| crystal | symmetry | system | theory | remark | result |
|---|---|---|---|---|---|
| bare CoSi2(111), ending in a Si-Co-Si trilayer | - | surface Si atom (bonded to H, 3 Co and 3 Si; 0.1 Å below the adsorbate-free surface's top heavy atom) beside reacted SiH2(NHtBu)2 (split into C8H21N2Si (on Co and Si) and H (on Co and Si)), coverage 0.91 per nm² | r2SCAN+rVV10 | other products may be lower | Si–H bond length 1.70 Å; minimum Si–Co bond length 2.19 Å; longest Si–Co bond 2.23 Å; shortest Si-Si bond distance 2.55 Å; upper end of the Si–Si bond-length range 2.61 Å |
| model Cu native oxide (Cu2O(100), [μ-OH] = 5.6 nm⁻²) vs. model SiOCH (methylated a-SiO2, [Si-CH3] = 2.8 nm⁻², [OH] = 1.4 nm⁻²) | - | initial uptake of bis(ethylcyclopentadienyl)ruthenium after the inhibitor ethanol (100 Pa; a layer with a one-molecule gap in each cell wherever it stays), precursor partial pressure 10 Pa | transition-state theory on HSE06-D3(BJ)//r2SCAN+rVV10 (no better than guessing on published processes) | r2SCAN+rVV10 missed its lab check on sticking probabilities; first steps on ideal surfaces, not a film's selectivity; one patch of a glass that a learned potential made; the limits are for a further step that takes 1 s or no time; the slab may have a lower form; this approach missed its lab check on selectivity; uptake on SiOCH is rough; uptake on oxidised Cu is rough | lower bound on log₁₀(r_Cu,ox/r_SiOCH) for oxidized Cu at 150 °C 0.0; upper bound of the log10 uptake-rate ratio of oxidised Cu to SiOCH at 150 °C 3.4 |
| B19 MoRh | Pmma | r2SCAN structure, axes b < a < c | PBEsol + Boltzmann transport with a constant mean free path | not checked against measurements; the lattice has imaginary phonons at 295 K in one or more functionals | relative resistivity change in a transverse magnetic field (orbital effect, averaged over three axes, B times mean free path of 100 T nm) 0.87 %; relative resistivity change in a transverse magnetic field (orbital effect, averaged over three axes, B times mean free path of 1000 T nm) 21 %; orbital Δρ∥/ρ0 averaged over three axes at Bℓ = 100 T·nm 0.27 %; orbital Δρ∥/ρ0 averaged over three axes at Bℓ = 1000 T·nm 5.1 % |
| H(ads) on Ru(0001) with an existing CH3 coverage of 6.9 nm⁻² | - | surface cell area 1.02 nm² | rev-vdW-DF2 | - | shortest interfacial H–Ru bond, adsorbate H to surface Ru 1.86 Å |
| gaseous InF3(C2H4) | - | - | PBE0-D3(BJ) | - | magnitude of the dipole moment 4.59 D; orbital energy of the HOMO -9.97 eV; calculated H-L gap 7.72 eV; ZPE 152.9 kJ mol⁻¹; standard-state entropy at 298 K 417 J/(mol K); harmonic frequency of the mode with the highest IR intensity 606 cm⁻¹ |
| zinc-blende silicon carbide | - | Cl at the C position, 3C polytype, charge +2, spin 1/2, about Td symmetry, nucleus: C with 4 Si at 1.87 to 1.89 Å, 3.57 Å from the atom with the most spin, mean of 6 alike | DD-PBE0 on HSE06 geometries | the cell is far too small for this state | isotropic HFCC for ¹³C 18.2 MHz; dipolar part of the ¹³C hyperfine interaction, (A∥ − A_iso)/2 -0.04 MHz; spin density integrated over the atom's Voronoi cell 0.003 electrons |
| interstitial O near the interface of HfO2/SiO2 on Si(001) | - | 3.5 Å into the Si from interface 1, the upper (001) face of Si against SiO2, bonded to 2 Si at charge 0, Fermi level at the VBM of Si, against O2 molecules | HSE06 hybrid DFT | one site in one model; not converged with the cell's size; not checked against measurements | E_form(q = 0) -2.99 eV |
| Si(110):H (1 H per top Si) | - | etch step (*Si)(*SiH)2SiCl + H2O(g) → (*Si)(*SiH)SiCl(OH) + *SiH2 (H2O breaking the Si-Si chain bond), 1.25 nm² surface cell | transition-state theory on RPBE//r2SCAN+rVV10 | r2SCAN+rVV10 missed its lab check on barriers | decadic logarithm of the barrier-crossing frequency per vacant site in s⁻¹ from the gas at 1 Torr and 25 °C -41.6; decadic logarithm of the barrier-crossing frequency per vacant site in s⁻¹ from the gas at 1 Torr and 250 °C -22.7; decadic logarithm of the barrier-crossing frequency per vacant site in s⁻¹ from the gas at 1 Torr and 600 °C -12.4 |
| InGaZnO4 | P2/m | vacancy of Ga next to a vacancy of O, with its cations ordered, on the O site with 2 Ga + 2 Zn neighbours at a mean 1.99 Å, net spin 1 μB at charge 0 and 0 μB at charge -1 | HISS | such values missed their lab check | lattice relaxation energy in charge state 0, starting from the relaxed structure of charge state -1 1.19 eV; Huang-Rhys parameter for charge state 0, from the relaxed geometry of charge state -1 41; effective vibrational energy ħΩ of the charge 0 state along the 0/-1 configuration coordinate 25 meV; lattice relaxation energy in charge state -1, starting from the relaxed structure of charge state 0 1.43 eV; Huang-Rhys parameter for charge state -1, from the relaxed geometry of charge state 0 43; effective vibrational energy ħΩ of the charge -1 state along the 0/-1 configuration coordinate 30 meV |
| As dangling bond (backed by one As, one Ga and one In) with added Cl near the interface of Al2O3 on As-terminated In0.5Ga0.5As(001) | - | 0.9 Å beneath the top (001) surface of In0.5Ga0.5As, As-terminated, in contact with Al2O3, interface 1 | r2SCAN meta-GGA | one site in one model; the carrier is trapped on other atoms nearby; the site was built around H, so may be tight; a lower structure may be missing; a nearby site is lower; a lower state of another sort isn't counted; not checked against measurements | dissociation energy for release of a free Cl atom, defect charge q = 0 in both initial and final states 2.77 eV |
| initially bare Si0.5Ge0.5(100), with buckled dimers (p(2×2)), after adsorbing 6.5 HCl per nm² | - | 1.23 nm² surface cell | r2SCAN+rVV10 | a rebuilt layer, which a real surface needn't reach; one random arrangement of the alloy | mean Bader charge of added H bonded to 1 Si -0.66 e; average H-Si distance for added H with 1 bonded Si neighbors 1.484 Å |
| pristine (0001) facet of β-phase Si3N4 | - | C atom (in C9H24HfN3; bonded to 3 H, N and Hf) of the adsorbed product of the step Hf(NEtMe)4 → Hf(NEtMe)3* + NEtMe*, areal coverage of 0.67 per square nanometer | r2SCAN+rVV10 | the surface is metastable, as it has a lower form; the product may have lower forms | minimum C–H bond length 1.09 Å; longest C–H bond 1.13 Å; C–N bond length 1.45 Å; C–Hf bond length 2.39 Å; height h above the top non-H atom of the adsorbate-free slab 1.7 Å |